Computed values

- cubic SiC (silicon carbide) [F-43m], Sc substituting for Si at the Si core of a 30° Shockley partial, Burgers vector 1/6⟨112⟩, line along ⟨110⟩, glide plane (111), core structure: glide set, with its core atoms paired along the line, one defect per 12.3 Å of line: r2SCAN dNN(Sc) at the dislocation core, q = +1 2.07 angstrom, Löwdin atomic charge of Sc at the dislocation core (defect charge state +1) 0.98 e, distance r from the core center, most stable site, charge state +1 0.6 angstrom, excess Voronoi volume of its most stable site in the clean dislocation core, for charge state +1 11.1 %